Computed values

Compound; Symmetry; Case; Theory; Distance from Hf to Sb (the 4 nearest Sb) [Å]; Stretching force constant between Hf and Sb (the 4 nearest Sb) [eV/Å²]
AlSb; No. 216; Hf atom occupying an Al lattice site (Hf_{Al}), net charge +1 e; PBEsol; 2.77; 7.1